| crystal | space group | case | method | remark | result |
|---|---|---|---|---|---|
| RbSnInBr2Cl4 | C2 | - | HISS | - | effective mass of electrons 0.92 m_e |
| tetragonal Ge$_{3}$Si | P-4m2 | - | DFT (LDA) | doubtful: the gap is so narrow that the bands may be inverted | effective mass of electrons 0.10 m_e |
| trigonal TlGa$_{3}$Al$_{2}$P$_{6}$ (thallium gallium aluminum phosphide) | P3m1 | - | DFT (PBEsol) | without LO-TO splitting | maximum zone-center phonon frequency (no LO-TO splitting) 450 cm⁻¹ |
| tetragonal Ca$_{2}$Ag$_{2}$SeTeF$_{2}$ | P4mm | - | vdW-DF3-opt2 | - | formation energy per atom -2.03 eV per atom |
| cubic KNa$_{2}$P (potassium sodium phosphide) | Fm-3m | - | PET-OMat-S (machine-learned potential) | - | lowest zone-center optical phonon frequency (negative if imaginary) 113.3 cm⁻¹ |
| SnB2O3H2 | P31m | - | hybrid DFT (HSE06) | - | effective mass of electrons 1.23 m_e |
| orthorhombic Y$_{4}$BiAsO$_{4}$ | Cmmm | - | TM | - | formation energy per atom -2.78 eV per atom |
| monoclinic HgPb$_{2}$ICl$_{3}$ | Cm | - | vdW-DF-cx | - | calculated VBM–CBM gap 1.81 eV |
| BSi2As | I-42d | -0.75% biaxial strain in the (001) plane | hybrid DFT (HSE06) | without LO-TO splitting | maximum zone-center phonon frequency (no LO-TO splitting) 781 cm⁻¹ |
| Zr2InAl | P4/mmm | - | hybrid DFT (HSE06) | without LO-TO splitting | maximum zone-center phonon frequency (no LO-TO splitting) 303 cm⁻¹ |
| HfMg5 | P2/m | - | r2SCAN+rVV10 | - | DOS within ~0.4 eV of E$_{F}$ 0.577 states/eV per atom |
| VNO5 | P4/nmm | - | PET-OMat-S+D3(BJ) (machine-learned potential) | - | C$_{44}$ 16.04 GPa; ν (Hill average) 0.292 |